First-principles data

tetragonal GaAlSb2 (P-4m2, No. 115), B at an interstitial site, alloy with an ordered atomic arrangement
functional: r²SCAN+rVV10
remark: the guest may have taken a host atom's site
distance from the B atom to its nearest neighbour, Sb (charge +1): 2.35 Å